Calculated properties

With DFT (PBE), we obtain for TiSi₃O₈ [C222] (remark: doubtful: it includes the strain energy of another functional's geometry) a ΔH_mix relative to TiO₂ (I41/amd) and SiO₂ (I41/amd) of 47.07 meV/atom.
Calculations on Ti₃SiO₈ [C222] with PET-MAD-S 1.6 (machine-learned potential) yield a ΔH_mix relative to TiO₂ (I41/amd) and SiO₂ (I41/amd) of 31.14 meV/atom.